With r²SCAN+rVV10, we obtain for BaLaAgS3 in Pnma a pressure derivative of the band gap of -16.6 meV/GPa, a theoretical ∂E_g/∂(ln V) of 0.80 eV, a theoretical direct-gap volume deformation potential a_V of 0.80 eV and an incompressibility K of 48.5 GPa.